First-principles data

formula, space group, system, theory, remark, result
ordered In0.5Ga0.5P0.5Sb0.5, "Pmm2, orthorhombic", -, MACE-MPA-0 (machine-learned potential), -, V/N 28.0 Å³ per atom
MoSTe, -, "two-dimensional (2D) nanosheet, 180°-twisted bilayer, S-on-Te stacking", DFT-LDA, doubtful, workfunction 3.55 eV
ordered Sn0.75Si0.125Ge0.125, "P-4m2, tetragonal", "superlattice, 1/1 stacking", DFT (PBE), -, mean density of states in a window of roughly ±0.4 eV centred on E_F 0.092 states/eV per atom
Al3PAs2, "I-4m2, tetragonal", -, DFT (PBE), -, formation energy from the elements -0.53 eV/atom